First-principles data

Task: estimate the r2SCAN+rVV10 result for polar orthorhombic (Pca21) HfO₂ with Nb on 3.12% of the cation sites and N on 1.56% of the anion sites (stress-free cell, one SQS of composition Hf₃₁NbO₆₃N, uniform +P to -P reversal, polar ↔ spacer layers) (remark: not checked against measurements).
Answer: energy of the switched state referenced to the as-built state, dopants staying on the same sites 0.5 meV per formula unit and c-axis spontaneous polarization, half the polarization change on switching 54.6 μC/cm²

Q: What does PBEsol give for vacancy-compensated Gd-doped Pca2₁ HfO₂, Gd on 6.25% of cation sites and vacancies on 1.56% of O sites (stress-free cell, one SQS of composition Hf₃₀Gd₂O₆₃, uniform +P to -P reversal, polar ↔ spacer layers) (remark: not checked against measurements)?
A: The energy of the switched state referenced to the as-built state, dopants staying on the same sites is 18.3 meV per formula unit and the c-axis spontaneous polarization, half the polarization change on switching is 48.9 μC/cm².

Q: What does r²SCAN give for polar orthorhombic (Pca21) HfO2 with Sr on 3.12% of the cation sites and compensating vacancies on 1.56% of the O sites ((001) film at +1% biaxial strain, one quasi-random Hf31SrO63 cell, uniform polarization reversal through the tetragonal structure) (remark: not checked against measurements; the tetragonal structure is no minimum here, so the path may pass by others)?
A: The energy of the switched state referenced to the as-built state, dopants staying on the same sites is 24.7 meV per formula unit and the c-axis spontaneous polarization, half the polarization change on switching is 43.9 μC/cm².

Q: What does PBEsol give for polar orthorhombic (Pca21) HfO2 with La on 12.5% of the cation sites, Ti on 6.25% of the cation sites and compensating vacancies on 3.12% of the O sites (stress-free, one quasi-random Hf26La4Ti2O62 cell, uniform polarization reversal with the polar and spacer layers swapping roles) (remark: not checked against measurements; the polar phase is strongly distorted)?
A: The energy of the switched state referenced to the as-built state, dopants staying on the same sites is 17.1 meV per formula unit and the c-axis spontaneous polarization, half the polarization change on switching is 36.8 μC/cm².

Task: estimate the r2SCAN+rVV10 result for polar o-phase (Pca21) ZrO₂ containing uncompensated O vacancies at a site concentration of 3.12% (Zr₃₂O₆₂ cell at zero stress, coherent polarization reversal in which polar layers become spacers and vice versa) (remark: not checked against measurements; an electronic state is unsure; a structure wasn't relaxed in its final electronic state).
Answer: energy of the switched state referenced to the as-built state, dopants staying on the same sites 13.9 meV per formula unit

Q: What does r²SCAN give for orthorhombic Pca2_1 HfO₂:Sc (6.25% of cation sites) with compensating vacancies on 1.56% and additional uncompensated vacancies on 3.12% of the O sites (stress-free cell, one SQS of composition Hf₃₀Sc₂O₆₁, uniform +P to -P reversal, polar ↔ spacer layers) (remark: not checked against measurements)?
A: The energy of the switched state referenced to the as-built state, dopants staying on the same sites is 22.4 meV per formula unit and the c-axis spontaneous polarization, half the polarization change on switching is 51.6 μC/cm².

Task: estimate the LDA result for the polar Pca2₁ phase of Hf₀.₅Zr₀.₅O₂ with 6.25 cat.% Ce ((001) film, +1% biaxial strain, Hf₁₅Zr₁₅Ce₂O₆₄ SQS cell, homogeneous polarization switching with polar and spacer layers interchanged) (remark: not checked against measurements).
Answer: energy of the switched state referenced to the as-built state, dopants staying on the same sites -0.2 meV per formula unit and c-axis spontaneous polarization, half the polarization change on switching 50.8 μC/cm²

Task: estimate the r²SCAN result for polar orthorhombic (Pca21) HfO2 with Sn on 3.12% of the cation sites and uncompensated vacancies on 3.12% of the O sites (stress-free, one quasi-random Hf31SnO62 cell, uniform polarization reversal through the tetragonal structure) (remark: not checked against measurements).
Answer: energy of the switched state referenced to the as-built state, dopants staying on the same sites 0.1 meV per formula unit and c-axis spontaneous polarization, half the polarization change on switching 48.1 μC/cm²

Q: What does PBEsol give for vacancy-compensated La-doped Pca2₁ Hf₀.₅Zr₀.₅O₂, La on 6.25% of cation sites and vacancies on 1.56% of O sites ((001) film, 0% biaxial strain, Hf₁₅Zr₁₅La₂O₆₃ SQS cell, homogeneous polarization switching with polar and spacer layers interchanged) (remark: not checked against measurements)?
A: The energy of the switched state referenced to the as-built state, dopants staying on the same sites is 26.0 meV per formula unit and the c-axis spontaneous polarization, half the polarization change on switching is 42.3 μC/cm².

Task: estimate the PBEsol result for the polar Pca2₁ phase of Hf₀.₅Zr₀.₅O₂ with 6.25 cat.% Ti ((111) film, +1% biaxial strain, Hf₁₅Zr₁₅Ti₂O₆₄ SQS cell, homogeneous polarization switching with polar and spacer layers interchanged) (remark: not checked against measurements).
Answer: energy of the switched state referenced to the as-built state, dopants staying on the same sites -0.1 meV per formula unit and c-axis spontaneous polarization, half the polarization change on switching 50.3 μC/cm²

Task: estimate the LDA result for vacancy-compensated Ca-doped Pca2₁ Hf₀.₅Zr₀.₅O₂, Ca on 3.12% of cation sites and vacancies on 1.56% of O sites (Zr₁₆Hf₁₅CaO₆₃ SQS (one configuration), (001) film strained biaxially by +2%, collective polarization reversal, o-t-o path) (remark: not checked against measurements; the tetragonal structure is no minimum here, so the path may pass by others).
Answer: energy of the switched state referenced to the as-built state, dopants staying on the same sites 12.6 meV per formula unit and c-axis spontaneous polarization, half the polarization change on switching 46.1 μC/cm²

Q: What does PBEsol give for polar orthorhombic (Pca21) HfO₂ with Sc on 6.25% of the cation sites and F on 3.12% of the anion sites (stress-free cell, one SQS of composition Hf₃₀Sc₂O₆₂F₂, uniform +P to -P reversal, polar ↔ spacer layers) (remark: not checked against measurements)?
A: The energy of the switched state referenced to the as-built state, dopants staying on the same sites is 34.4 meV per formula unit and the c-axis spontaneous polarization, half the polarization change on switching is 52.2 μC/cm².

Q: What does PBEsol give for polar orthorhombic (Pca21) HfO2 with Y on 6.25% of the cation sites, compensating vacancies on 1.56% of the O sites and uncompensated vacancies on 3.12% of the O sites (stress-free, one quasi-random Hf30Y2O61 cell, uniform polarization reversal with the polar and spacer layers swapping roles) (remark: not checked against measurements; an electronic state is unsure)?
A: The energy of the switched state referenced to the as-built state, dopants staying on the same sites is 17.1 meV per formula unit.

Task: estimate the r2SCAN+rVV10 result for vacancy-compensated Yb-doped Pca2₁ HfO₂, Yb on 6.25% of cation sites and vacancies on 1.56% of O sites (stress-free cell, one SQS of composition Hf₃₀Yb₂O₆₃, uniform +P to -P reversal, polar ↔ spacer layers) (remark: not checked against measurements).
Answer: energy of the switched state referenced to the as-built state, dopants staying on the same sites 14.1 meV per formula unit and c-axis spontaneous polarization, half the polarization change on switching 50.0 μC/cm²

Q: What does r²SCAN give for polar orthorhombic (Pca21) Hf0.5Zr0.5O2 with In on 6.25% of the cation sites and Ta on 6.25% of the cation sites (stress-free, one quasi-random Hf14Zr14In2Ta2O64 cell, uniform polarization reversal with the polar and spacer layers swapping roles) (remark: not checked against measurements)?
A: The energy of the switched state referenced to the as-built state, dopants staying on the same sites is 0.7 meV per formula unit and the c-axis spontaneous polarization, half the polarization change on switching is 51.5 μC/cm².

Q: What does r²SCAN give for the polar Pca2₁ phase of Hf₀.₅Zr₀.₅O₂ with 6.25 cat.% Ge (Hf₁₅Zr₁₅Ge₂O₆₄ SQS (one configuration), (001) film strained biaxially by +1%, collective polarization reversal, o-t-o path) (remark: not checked against measurements; the tetragonal structure is distorted)?
A: The energy of the switched state referenced to the as-built state, dopants staying on the same sites is 8.6 meV per formula unit and the c-axis spontaneous polarization, half the polarization change on switching is 37.3 μC/cm².

Q: What does r2SCAN+rVV10 give for polar orthorhombic (Pca2_1) Hf₀.₅Zr₀.₅O₂, La on 3.12% of cation sites, Sc on 3.12% of cation sites, compensating O vacancies on 1.56% of O sites (stress-free cell, one SQS of composition Hf₁₅Zr₁₅LaScO₆₃, uniform +P to -P reversal, polar ↔ spacer layers) (remark: not checked against measurements)?
A: The energy of the switched state referenced to the as-built state, dopants staying on the same sites is 16.1 meV per formula unit and the c-axis spontaneous polarization, half the polarization change on switching is 48.4 μC/cm².

Q: What does r²SCAN give for polar o-ZrO₂ co-doped on the cation sublattice with In (3.12%) and Ta (3.12%) (stress-free cell, one SQS of composition Zr₃₀InTaO₆₄, uniform +P to -P reversal, polar ↔ spacer layers) (remark: not checked against measurements)?
A: The energy of the switched state referenced to the as-built state, dopants staying on the same sites is -0.4 meV per formula unit and the c-axis spontaneous polarization, half the polarization change on switching is 51.3 μC/cm².

Task: estimate the LDA result for polar o-phase (Pca21) HfO₂ containing uncompensated O vacancies at a site concentration of 1.56% ((111) film at +2% biaxial strain, Hf32O63 cell, uniform polarization reversal with the polar and spacer layers swapping roles) (remark: not checked against measurements).
Answer: energy of the switched state referenced to the as-built state, dopants staying on the same sites 7.8 meV per formula unit and c-axis spontaneous polarization, half the polarization change on switching 52.8 μC/cm²

Task: estimate the PBEsol result for the polar Pca2₁ phase of ZrO₂ with 25 cat.% Ti (stress-free cell, one SQS of composition Zr₂₄Ti₈O₆₄, uniform +P to -P reversal, polar ↔ spacer layers) (remark: not checked against measurements).
Answer: energy of the switched state referenced to the as-built state, dopants staying on the same sites -13.6 meV per formula unit and c-axis spontaneous polarization, half the polarization change on switching 45.9 μC/cm²

Task: estimate the LDA result for polar o-HfO₂ co-doped on the cation sublattice with La (12.5%) and Nb (12.5%) (stress-free cell, one SQS of composition Hf₂₄La₄Nb₄O₆₄, uniform +P to -P reversal, polar ↔ spacer layers) (remark: not checked against measurements).
Answer: energy of the switched state referenced to the as-built state, dopants staying on the same sites -10.9 meV per formula unit and c-axis spontaneous polarization, half the polarization change on switching 53.0 μC/cm²